Calculations on BrCa$_2$F$_3$ (space group No. 224) with r2SCAN (remark: doubtful: the cell and its end members may not have kept one structure) yield an energy of mixing ΔE$_{mix}$ (reference states: CaF$_2$ and CaBr$_2$, both in space group Fm$\bar{3}$m) of 389.9 meV/atom. Calculations on CaBrF (space group F-43m) with RPA@r2SCAN (remark: doubtful: the cell and its end members may not have kept one structure) yield an energy of mixing ΔE$_{mix}$ (reference states: CaF$_2$ and CaBr$_2$, both in space group Fm$\bar{3}$m) of 337.7 meV/atom.